Computed values

| compound | system | method | principal ¹³C hyperfine value (smallest in size) [MHz] | principal ¹³C hyperfine value (middle in size) [MHz] | principal ¹³C hyperfine value (largest in size) [MHz] | core-polarization part of the isotropic ¹³C hyperfine coupling [MHz] |
|---|---|---|---|---|---|---|
| cubic diamond (C) | beryllium substitutional next to a silicon substitutional, charge -1, spin 1/2, about C3v symmetry, nucleus: C with 4 C at 1.52 to 1.55 Å, 2.66 Å from the atom with the most spin, mean of 3 alike | DFT-HSE06 | 8.03 | 8.12 | 13.4 | -1.56 |